Computed values

r2SCAN+U predicts that orthoferrite SmFeO3 in Pnma has a first-neighbor distance r(Fe–O) of 2.01 angstrom and a first-neighbor distance r(Sm–O) of 2.31 angstrom.
r2SCAN+rVV10 predicts that C₂₂H₂₈Br₂N₄O₂PdS₂ in P1̄, #2 has a first-neighbor distance r(N–H) of 1.02 angstrom, a first-neighbor distance r(H–C) of 1.08 angstrom, a first-neighbor distance r(C–O) of 1.23 angstrom, a first-neighbor distance r(N–C) of 1.32 angstrom, a NN C–C separation of 1.39 angstrom and a first-neighbor distance r(C–S) of 1.70 angstrom.
r2SCAN+rVV10 gives Bi₂Sb₃ in Cm, #8 a NN Sb–Sb separation of 2.91 angstrom and a first-neighbor distance r(Bi–Sb) of 2.99 angstrom.
r²SCAN gives BaMg₂Zn₂ in I4/mmm, #139 a NN Zn–Zn separation of 2.73 angstrom, a first-neighbor distance r(Mg–Zn) of 2.89 angstrom and a first-neighbor distance r(Ba–Zn) of 3.49 angstrom.
r²SCAN gives B19 TiAu a first-neighbor distance r(Ti–Au) of 2.83 angstrom.
r²SCAN predicts that Ca8MgPt2 in C2/m has a first-neighbor distance r(Ca–Pt) of 3.00 angstrom and a first-neighbor distance r(Ca–Mg) of 3.43 angstrom.
r²SCAN predicts that La₂Ru₃PtGe₄ in P4̄m2, #115 has a first-neighbor distance r(Ru–Ge) of 2.43 angstrom, a first-neighbor distance r(Pt–Ge) of 2.50 angstrom and a first-neighbor distance r(La–Ru) of 3.30 angstrom.
r²SCAN predicts that Cs₂BaPuO₆ in Fm3̄m, #225 has a first-neighbor distance r(Pu–O) of 1.97 angstrom, a first-neighbor distance r(Ba–O) of 2.65 angstrom and a first-neighbor distance r(Cs–O) of 3.28 angstrom.